DFT results

DFT-r2SCAN predicts that MgAg2Cu (space group I4/mmm) (+2.4% biaxial strain in the (110) plane) has an electronic density of states near the Fermi level (within about 0.2 eV) of 0.287 states/eV per atom, an avg. Fermi velocity vF of 12.69 10⁵ m/s and a mean in-plane stress (negative in compression) of 3.476 GPa.

PET-OMat-S (machine-learned potential) gives MnCdTe2 (space group P-4m2) a maximum zone-centre phonon frequency ω_max of the modelled cell of 178.4 cm^-1 and an alloy formation enthalpy from the F-43m parent compounds CdTe and MnTe of -23.05 meV/atom.

MS-PBEl predicts that TaMoSi2As2 (space group P4mm) has a volume per atom of 15.6 Å³/atom.

r2SCAN+rVV10 gives VNi2Pd (space group P4/mmm) a magnetic moment per atom of 0.29 μB/atom.